{"compound": "K₄H₂ClBr", "space_group": "P2/m, no. 10", "system": "external pressure of 8 GPa", "method": "r²SCAN", "static dielectric constant κ": 4}
{"compound": "In₂PbBr₂I₂", "space_group": "C2/m, no. 12", "system": "+0.8% (100) biaxial strain", "method": "PBEsol", "static dielectric constant κ": 27}
{"compound": "KAsF₆ (potassium hexafluoroarsenate(V))", "space_group": "R-3, no. 148", "method": "PBEsol", "static dielectric constant κ": 7}
{"compound": "NaLi₂WO₃F₃", "space_group": "R3, no. 146", "method": "PBEsol", "static dielectric constant κ": 9}